DFT results

[r2SCAN on r2SCAN+rVV10 geometries] α-cristobalite SiO2(101) with 4.9 single silanols per nm², O atom (in CH5O3Si; bonded to 2 O) of the adsorbed product of the step O-SiH2Me* + O3 → O-SiHMe(OOOH)* (earlier: SiH3Me binds at O-H and loses H as H2), coverage 0.61 per nm² (remark: the product may have lower forms): ground-state Bader charge of O = -0.04 e
[r2SCAN on r2SCAN+rVV10 geometries] hydroxylated (1̄11) face of monoclinic-phase HfO₂ bearing 2.3 terminal and 2.3 bridging OH groups per square nanometer, surface O atom (bonded to Hf, and to Zr of the adsorbate; accepting an H bond from O; level with the adsorbate-free surface's top heavy atom) beside the adsorbed product of the step O-H* + ZrCp(NMe2)3 → O-Zr(C5H5)(NMe2)2* + HNMe2, adsorbate coverage of 0.76 per nm² (remark: the product may have lower forms): ground-state Bader charge of O = -1.24 e, Bader charge on O in the core-hole state, including the charge of the hole = -0.77 e
[r2SCAN on r2SCAN+rVV10 geometries] hydroxylated hexagonal La2O3(0001), with 10.0 OH per nm², O atom (bonded to C, and to La of the surface; accepting an H bond from O) of intact adsorbed acetylacetone (enol), coverage 0.83 per nm² (remark: one of several forms of this termination; the surface is metastable, as it has a lower form; at best metastable, as a reacted form is lower; a bond of the surface opens): ground-state Bader charge of O = -1.29 e